Simulation summary

hafnium nickel silicide (HfNi<sub>2</sub>Si<sub>2</sub>) (I4/mmm, tetragonal)
functional: rSCAN
density of states within about 0.2 eV of the Fermi level: 0.494 states/eV per atom

Ir<sub>6</sub>AgNi intermetallic (P-6m2, hexagonal)
functional: DFT-LDA
density of states within about 0.2 eV of the Fermi level: 1.900 states/eV per atom
spin polarisation near the Fermi level: -5.00 %
largest spin moment on one atom: 0.345 μB

HfOs (Pm-3m), +1% biaxial strain in the (111) plane
functional: rev-vdW-DF2
density of states within about 0.2 eV of the Fermi level: 0.139 states/eV per atom
energy relative to the unstrained cell: 4.245 meV/atom
mean in-plane stress, positive in tension: 4.025 GPa

PbMg<sub>4</sub>P<sub>2</sub>Sb<sub>2</sub> (P4/mmm, tetragonal)
functional: r2SCAN+D3(BJ)
density of states within about 0.2 eV of the Fermi level: 0.583 states/eV per atom

ordered Hf<sub>0.5</sub>Zr<sub>0.5</sub>Ni<sub>3</sub> (P-6m2, hexagonal), -1% (10-10) biaxial strain
functional: vdW-DF-C09
density of states within about 0.2 eV of the Fermi level: 0.243 states/eV per atom

lutetium monosulfide (F-43m, cubic)
functional: PBE+D3
density of states within about 0.2 eV of the Fermi level: 0.479 states/eV per atom
mean Fermi velocity: 6.067 10⁵ m/s
shear modulus (Hill average): 15.97 GPa
Young's modulus (Hill average): 44.45 GPa
energy relative to the rocksalt structure: 419.8 meV/atom

PbMg<sub>4</sub>P<sub>2</sub>As<sub>2</sub> (P4/mmm, tetragonal)
functional: DFT (PBEsol)
density of states within about 0.2 eV of the Fermi level: 0.626 states/eV per atom

Pd6GeSi2 (P-62m)
functional: DFT (PBE)
density of states within about 0.2 eV of the Fermi level: 0.236 states/eV per atom

NbPtSe2Te2 (P2/m)
functional: LDA+SOC
density of states within about 0.2 eV of the Fermi level: 0.737 states/eV per atom

Sn2GeSi (Pmm2), +1% uniaxial strain along [001], other dimensions held
functional: DFT-LDA
remark: doubtful
density of states within about 0.2 eV of the Fermi level: 0.092 states/eV per atom

Cu<sub>5</sub>Co<sub>3</sub> intermetallic (P-6m2, hexagonal)
functional: DFT (PBE)
density of states within about 0.2 eV of the Fermi level: 1.134 states/eV per atom
spin polarisation near the Fermi level: -72.82 %
largest spin moment on one atom: 1.659 μB

ordered Rb<sub>0.5</sub>Li<sub>0.5</sub>Au (P4/mmm, tetragonal), pressure: 4 GPa
functional: BLYP
density of states within about 0.2 eV of the Fermi level: 0.177 states/eV per atom

bismuth diselenide (P6<sub>3</sub>/mmc, hexagonal)
functional: vdW-DF-cx
density of states within about 0.2 eV of the Fermi level: 0.790 states/eV per atom

strontium titanium tantalum oxide (Sr<sub>2</sub>TiTaO<sub>6</sub>) (I4/m, tetragonal)
functional: DFT (PBEsol)
density of states within about 0.2 eV of the Fermi level: 0.215 states/eV per atom

MoGeSi (I4mm, tetragonal), (001) biaxial strain, ε<sub>∥</sub> = +2%, ε<sub>⊥</sub> = 0
functional: DFT (PBEsol)
remark: doubtful
density of states within about 0.2 eV of the Fermi level: 0.122 states/eV per atom

tetragonal Ni<sub>2</sub>BaAs<sub>2</sub>
functional: r2SCAN meta-GGA
density of states within about 0.2 eV of the Fermi level: 0.725 states/eV per atom

Ti3NbB4 (Pm)
functional: DFT (PBEsol)
density of states within about 0.2 eV of the Fermi level: 0.468 states/eV per atom

copper magnesium cadmium antimonide (Cu<sub>3</sub>Mg<sub>2</sub>CdSb<sub>4</sub>) (P-42m, tetragonal)
functional: DFT (PBEsol)
density of states within about 0.2 eV of the Fermi level: 0.392 states/eV per atom

titanium mononitride, (001) biaxial strain, ε<sub>∥</sub> = +1.5%, ε<sub>⊥</sub> = 0
functional: r2SCAN+rVV10
density of states within about 0.2 eV of the Fermi level: 0.423 states/eV per atom
mean Fermi velocity: 7.080 10⁵ m/s
energy relative to the unstrained cell: 9.496 meV/atom
mean in-plane stress, positive in tension: 10.42 GPa

α-scandium
functional: DFT-LDA
density of states within about 0.2 eV of the Fermi level: 1.821 states/eV per atom
mean Fermi velocity: 2.620 10⁵ m/s
Drude plasma energy (mean over directions): 4.198 eV
Drude plasma energy (in the basal plane): 3.423 eV
Drude plasma energy (along c): 5.424 eV
resistivity times mean free path, ρλ (mean over directions): 8.254 10⁻¹⁶ Ω m²

IrNiSi2 (Pmm2)
functional: DFT (PBE)
density of states within about 0.2 eV of the Fermi level: 0.287 states/eV per atom
mean Fermi velocity: 5.414 10⁵ m/s

SnHfSe<sub>3</sub>Te (Cm, monoclinic)
functional: DFT-LDA
density of states within about 0.2 eV of the Fermi level: 0.309 states/eV per atom

PdAg<sub>2</sub>Cu<sub>3</sub>Sn<sub>2</sub> intermetallic (Pm, monoclinic), ε = -2.4% along [100], all other strain components zero
functional: DFT (PBE)
density of states within about 0.2 eV of the Fermi level: 0.318 states/eV per atom
uniaxial stress, positive in tension: -3.388 GPa

Nb<sub>4</sub>TaCN<sub>4</sub> (Amm2, orthorhombic), strained +2.25% in shear between [010] and [100]
functional: r2SCAN meta-GGA
density of states within about 0.2 eV of the Fermi level: 0.310 states/eV per atom
energy relative to the unstrained cell: 3.369 meV/atom
shear stress: 4.379 GPa

AuGa<sub>3</sub> intermetallic (Amm2, orthorhombic), +1.5% (001) biaxial strain
functional: r2SCAN meta-GGA
density of states within about 0.2 eV of the Fermi level: 0.345 states/eV per atom

sodium chromium nitride (NaCrN<sub>2</sub>) (I-42d, tetragonal), +1.6% (001) biaxial strain
functional: DFT (PBEsol)
density of states within about 0.2 eV of the Fermi level: 0.507 states/eV per atom
spin polarisation near the Fermi level: 15.77 %
largest spin moment on one atom: 0.754 μB

HfZrNbN3 (Imm2), +1.5% biaxial strain in the (100) plane
functional: DFT (PBE)
density of states within about 0.2 eV of the Fermi level: 0.355 states/eV per atom
energy relative to the unstrained cell: 8.060 meV/atom
mean in-plane stress, positive in tension: 7.349 GPa

zirconium titanium niobium nitride (ZrTiNbN<sub>3</sub>) (I4mm, tetragonal), +0.5% (001) biaxial strain
functional: DFT (PBE)
density of states within about 0.2 eV of the Fermi level: 0.444 states/eV per atom
energy relative to the unstrained cell: 1.000 meV/atom
mean in-plane stress, positive in tension: 3.121 GPa

ordered ZrSi<sub>0.5</sub>Ge<sub>0.5</sub> (Immm, orthorhombic), same cell size and shape as Ti<sub>2</sub>SiGe
functional: DFT (PBE)
density of states within about 0.2 eV of the Fermi level: 0.417 states/eV per atom
mean Fermi velocity: 5.443 10⁵ m/s

ZrNbTi2Si4 (Pmmm)
functional: DFT-LDA
density of states within about 0.2 eV of the Fermi level: 0.566 states/eV per atom

ordered Sn<sub>0.3</sub>Si<sub>0.2</sub>Ge<sub>0.5</sub> (R3m, rhombohedral), under uniaxial strain of +1.6% in the [0001] direction
functional: r2SCAN meta-GGA
density of states within about 0.2 eV of the Fermi level: 0.047 states/eV per atom
energy relative to the unstrained cell: 2.580 meV/atom
uniaxial stress, positive in tension: 1.975 GPa

AlW<sub>3</sub> intermetallic (Fm-3m, cubic)
functional: DFT-LDA
density of states within about 0.2 eV of the Fermi level: 0.803 states/eV per atom
mean Fermi velocity: 4.939 10⁵ m/s